Simulation summary

crystal & case & functional & remark & bond length S-H [Å] & bond length S-C [Å] & height above the adsorbate-free surface's top heavy atom [Å] \\
\hline
Al₂O₃ (amorphous, 7.2 surface OH per nm²) & S atom (in a molecule with no bond to the surface; bonded to H and C) of intact adsorbed PhSH, at a coverage of 0.90/nm² & r²SCAN+rVV10 & one small patch, and a learned potential made the glass; the surface is metastable, as it has a lower form & 1.34 & 1.78 & 0.5 \\